First-principles data

[the mean of r²SCAN and BEEF-vdW] oxygen adsorbed on a single atomic layer of cobalt on nickel (111) subjected to -3.5% strain: O adsorption energy at 1/4 ML = -2.39 eV, change in work function at 1/4 ML = 0.77 eV, energy of swapping the top two layers under oxygen = 0.094 eV/atom
[the mean of r²SCAN and BEEF-vdW] oxygen adsorbed on -2.5%-strained Ni(111) with a subsurface Cu layer (remark: a layer is far from its own lattice): O adsorption energy at 1/4 ML = -2.39 eV, O adsorption energy from 1/4 to 1/2 ML = -1.08 eV, O adsorption energy from 1/2 to 1 ML = 0.58 eV, energy of swapping the top two layers under oxygen = 0.39 eV/atom